Computed values

compound	symmetry	method	computed min. direct gap [eV]	computed energy gap including spin-orbit interaction [eV]	computed minimum direct band gap with spin-orbit coupling [eV]
Ba3Sn2S7	P21/c, No. 14	DFT-HSE06	3.33	3.31	3.31
In2SnS4	Cmcm, No. 63	DFT-HSE06	1.39	0.66	1.39